r2SCAN gives AgMn3Ca2Ge4 (space group C222, No. 21) a formation energy of -0.42 eV atom⁻¹.